Computed values

Crystal  Space group  Method  Resistivity at 300 K of a square wire 8 nm wide in r2SCAN [μΩ cm]
Ti2TaB4  Imm2  DFT-r2SCAN  15.3
ThNiAl  P-62m, no. 189  DFT-r2SCAN  41.6
LiMgInSn  P4mm, no. 99  DFT-r2SCAN  11.3
BaMg2Au2  I4/mmm, no. 139  DFT-r2SCAN  26.5
CsZn2Sb2  I4/mmm  DFT-r2SCAN  35.7
InPb  P4/nmm, no. 129  DFT-r2SCAN  32.1
LiGa2Al2  I4/mmm, no. 139  DFT-r2SCAN  22.8
CaYPd4Au2  I4/mmm, no. 139  DFT-r2SCAN  21.0